DFT results

crystal  system  method  remark  net Rh growth per cycle (400 °C) [atoms/nm²]
thermal Rh ALD (precursor: Rh(COD)Cp, reactant: (CH3)2NNH2, substrate: Rh(111))  doses: 10 Pa for 2 s then 100 Pa for 10 s, with 5 s purges, cod: 1,5-cyclooctadiene  a mean-field microkinetic model on optB88-vdW//rev-vdW-DF2 (worse than guessing on published processes)  this model missed its lab check; the model has no sink for the precursor's carbon, so any that stays limits growth; self-limited growth, with solid C favoured  0.30